Computed values

DFT (PBE) predicts that the (010) surface of SiSn in Amm2 (15.0 Å film, hydrogen-capped) has a centre-to-centre vertical distance between the film's highest and lowest atoms other than hydrogen of 13.01 Å and a shortest distance between non-H atoms of 2.367 Å.

r2SCAN meta-GGA gives a (111)-oriented surface of carbon (C) in Fd-3m (4.1-Å-thick slab passivated with hydrogen) a centre-to-centre vertical distance between the film's highest and lowest atoms other than hydrogen of 2.527 Å and a shortest distance between non-H atoms of 1.533 Å.

r2SCAN meta-GGA predicts that the (110) surface of 3C-SiC in F-43m (9.2 Å film, hydrogen-capped) has a centre-to-centre vertical distance between the film's highest and lowest atoms other than hydrogen of 7.670 Å and a shortest distance between non-H atoms of 1.864 Å.

DFT (PBE) gives a (10-10)-oriented surface of wurtzite germanium carbide (14.1-Å-thick slab passivated with hydrogen) a centre-to-centre vertical distance between the film's highest and lowest atoms other than hydrogen of 12.15 Å and a shortest distance between non-H atoms of 1.978 Å.

DFT (PBEsol) predicts that a (110)-oriented surface of SiGe in C2/c (9.9-Å-thick slab passivated with hydrogen) has a centre-to-centre vertical distance between the film's highest and lowest atoms other than hydrogen of 9.349 Å and a shortest distance between non-H atoms of 2.346 Å.

DFT (PBE) predicts that a (100)-oriented surface of Ge5Si in Imm2 (8.1-Å-thick slab passivated with hydrogen) has a centre-to-centre vertical distance between the film's highest and lowest atoms other than hydrogen of 5.995 Å and a shortest distance between non-H atoms of 2.412 Å.

DFT (PBEsol) gives a (110)-oriented surface of SnGe in F-43m (6.5-Å-thick slab passivated with hydrogen) a centre-to-centre vertical distance between the film's highest and lowest atoms other than hydrogen of 4.243 Å and a shortest distance between non-H atoms of 2.621 Å.

DFT (PBE) gives a (010)-oriented surface of SnGeSi in Cm (6.3-Å-thick slab passivated with hydrogen) a centre-to-centre vertical distance between the film's highest and lowest atoms other than hydrogen of 4.222 Å and a shortest distance between non-H atoms of 2.414 Å.

DFT (PBE) gives a (11-20)-oriented surface of Sn3Ge in P3m1 (4.5-Å-thick slab passivated with hydrogen) a centre-to-centre vertical distance between the film's highest and lowest atoms other than hydrogen of 2.270 Å and a shortest distance between non-H atoms of 2.647 Å.

DFT (PBEsol) gives a (11-20)-oriented surface of GeSi3 in P3m1 (5.8-Å-thick slab passivated with hydrogen) a centre-to-centre vertical distance between the film's highest and lowest atoms other than hydrogen of 3.880 Å and a shortest distance between non-H atoms of 2.344 Å.

DFT (PBEsol) predicts that a (11-20)-oriented surface of R8 germanium (16.0-Å-thick slab passivated with hydrogen) has a centre-to-centre vertical distance between the film's highest and lowest atoms other than hydrogen of 14.70 Å and a shortest distance between non-H atoms of 2.428 Å.

DFT (PBEsol) gives a (010)-oriented surface of SnSi2Ge3 in Cm (4.0-Å-thick slab passivated with hydrogen) a centre-to-centre vertical distance between the film's highest and lowest atoms other than hydrogen of 2.351 Å and a shortest distance between non-H atoms of 2.343 Å.

DFT (PBE) gives a (110)-oriented surface of silicon-I (11.6-Å-thick slab passivated with hydrogen) a centre-to-centre vertical distance between the film's highest and lowest atoms other than hydrogen of 9.631 Å and a shortest distance between non-H atoms of 2.356 Å.

DFT-LDA predicts that the (11-20) surface of Sn2GeSi in R3m (6.3 Å film, hydrogen-capped) has a centre-to-centre vertical distance between the film's highest and lowest atoms other than hydrogen of 4.517 Å and a shortest distance between non-H atoms of 2.399 Å.

DFT (PBE) gives a (110)-oriented surface of SnSiGe2 in I-42d (8.3-Å-thick slab passivated with hydrogen) a centre-to-centre vertical distance between the film's highest and lowest atoms other than hydrogen of 6.415 Å and a shortest distance between non-H atoms of 2.403 Å.

DFT (PBE) predicts that a (11-20)-oriented surface of SnGe5 in P3m1 (8.4-Å-thick slab passivated with hydrogen) has a centre-to-centre vertical distance between the film's highest and lowest atoms other than hydrogen of 6.524 Å and a shortest distance between non-H atoms of 2.470 Å.